DFT results

MoP in P-6m2, dissolved Al, rich limits set by the pure elements or spontaneous vacancies, ignoring other compounds by DFT-r2SCAN (remark: this method missed its lab check) -> equilibrium activation energy for diffusion by the P vacancy mechanism, relative to its most stable site (Mo-rich limit) 3.76 eV, equilibrium activation energy Q for diffusion via P vacancies in the P-rich limit, measured from its lowest-energy site 6.02 eV